Simulation summary

When an ultrathin sheet of CuF2 (constrained to the AgF2 lattice) is calculated with MS2, the ionization potential is 7.48 eV. When an ultrathin sheet of VSSe (+1% in-plane biaxial strain) is calculated with PBE+U (remark: doubtful), the ionization potential is 6.43 eV. We ran DFT (r2SCAN) on a sheet of GeSb2STe3 (+1.6% uniaxial strain along a shortest lattice vector, other dimensions held) (remark: doubtful) and found that its ionization potential is 4.55 eV. When a sheet of HfS2 (+3% uniaxial strain in its plane, at right angles to a shortest lattice vector, other dimensions held) is calculated with DFT-PBEsol, the ionization potential is 6.33 eV. We ran SCAN on a sheet of HSnPO3 and found that its ionization potential is 6.43 eV. When an ultrathin sheet of NbYN2Br2 is calculated with TPSS (remark: doubtful), the ionization potential is 6.75 eV. When an ultrathin sheet of GaIn4AlTe3Se3 (-0.75% in-plane biaxial strain) is calculated with DFT (r2SCAN) (remark: doubtful), the ionization potential is 5.74 eV. When an ultrathin sheet of GeSb2Te4 (uniaxial strain of -1% in the sheet plane, transverse to the shortest primitive vector) is calculated with rSCAN (remark: doubtful), the ionization potential is 4.69 eV.